Computed values

Q: What does PBEsol, harmonic give for Zn2AlSbN4 in Pc?
A: The maximum phonon frequency (PBEsol) is 775 cm⁻¹, the PBEsol frequency of the most unstable phonon mode (negative, or 0 if no mode is unstable) is 0 cm⁻¹, the lowest non-acoustic phonon frequency at Γ using the PBEsol functional (negative values denote imaginary modes) is 106 cm⁻¹, the PBEsol antimony phonon band center is 206 cm⁻¹ and the PBEsol ⟨F⟩ of Sb is 468 N/m.

Task: estimate the r2SCAN+rVV10, from the Fermi surface result for KCu4S3 in Cmcm.
Answer: mean plasma energy ħω_p 2.21 eV

Task: estimate the r²SCAN result for LiGaAl in I4mm.
Answer: magnetic moment 0.00 μB per atom

Task: estimate the r2SCAN+rVV10 with independent particles and r2SCAN+rVV10's gap, where absorption reaches 1 per μm result for K4ZnAs2 in R-3m (remark: by direct transitions alone, 0.74 eV above the indirect gap).
Answer: E(α = 1 μm⁻¹) 1.85 eV